Simulation summary

* (100) MoRu₆Al₅ surface [Immm], top layer MoRu₆Al₅, then MoRu₆Al₅: DFT-r2SCAN WF 4.81 eV
* Ga₂GeO₅ [Cmcm], gallium vacancy (V_Ga): r²SCAN with HSE06 band edges no. of unpaired electrons for defect charge +3 0.00, no. of unpaired electrons for defect charge 0 1, no. of unpaired electrons for defect charge -1 0.00, no. of unpaired electrons for defect charge -2 1, no. of unpaired electrons for defect charge -3 0.00
* ScInO3 [R-3], self-trapped hole: DFT-r2SCAN self-trapping energy 0.43 eV, height of the level above the top of the valence band 1.32 eV, strain energy of the distorted lattice 0.89 eV, activation energy for hopping 0.14 eV
* Ge, substitutional sulfur (S_Ge): DFT-HSE06 M_tot (q = +2) 0 μ_B, M_tot (q = +1) 1 μ_B, M_tot (q = 0) 0 μ_B